Computed values

PbB2Te4 (I422, no. 97) by WC -> computed smallest direct gap 1.147 eV